DFT results

[HSE06] near-interface V_O for SiO₂ on the polar c-plane faces of 4H-SiC, a-SiO₂/4H-SiC(0001̄) C-face, interface 2, 2.5 Å into the a-SiO₂, site bonded to 2 Si (remark: one site in one model; this method missed its lab check): a_iso (29Si, atom with the most spin, q = +1) = -516.5 MHz
[HSE06] SiO₂ on (001) silicon (model 2), Si dangling bond (backed by three Si, a centre of the Pb family) near the interface, 1.1 Å from interface 1 on the Si side (remark: one site in one model; this method missed its lab check): a_iso (29Si, atom with the most spin, q = 0) = -230.9 MHz
[HSE06] V_N near the SiO₂/Si₃N₄ interface, at a depth of 1.1 Å in amorphous Si₃N₄ from interface 2, 3-fold coordinated by Si (remark: one site in one model; the defect moves or rebonds away from this site; this method missed its lab check): a_iso (29Si, atom with the most spin, q = 0) = -694.6 MHz
[HSE06] a Si vacancy near the interface of pseudomorphic Si0.75Ge0.25 on Si(001), 2.0 Å into the Si from interface 1, at a site bonded to 4 Si (remark: one site in one model; this method missed its lab check): a_iso (29Si, atom with the most spin, q = -1) = -366.5 MHz
[HSE06] interface between Si₄O₅N₂ and Si(001), Si dangling bond (backed by three Si, a model of the Pb1 centre) with added O near the interface, 1.1 Å from interface 2 on the Si side (remark: one site in one model; the passivant also bonds to other atoms; this method missed its lab check): a_iso (29Si, atom with the most spin, q = 0) = -339.4 MHz